DFT results

Within r2SCAN+rVV10 with HSE06 band edges, the cubic FeRh(110)/trigonal MgBe<sub>2</sub>N<sub>2</sub>(10-11) interface (remark: this method failed a lab check: a barrier's change between two metals on one substrate) is found to have an electron barrier of 3.60 eV and a hole barrier of 1.83 eV.